Calculated properties

With PBEsol, we obtain for Si: silicon with 1 As, 1 F and 2 H added, and 2 Si removed, structure 94e3b2 an energy from the start of -1.99 eV. Calculations on HfO2: polar orthorhombic HfO2 with 1 C and 3 Si added, and 3 Hf removed, structure 4134d1 with PBEsol yield an energy from the start of -1.12 eV.